tetragonal ZrCo₃Al₂ (P4/mmm, #123) | r2SCAN | minimum optical phonon frequency ω_min at the Γ point (imaginary modes negative): 123.4 cm^-1
orthorhombic KLaHf₂O₆ (Amm2, #38) | r2SCAN | electron band mass: 0.66 m₀
monoclinic La₂NiZnO₆ (C2/m, #12) | PBEsol | volume: 11 Å^3/atom
rhombohedral Cd₂InTaO₆ (R3, #146), lattice fixed to that of Mn₂InTaO₆ | HSE06 | calculated smallest direct gap: 4.112 eV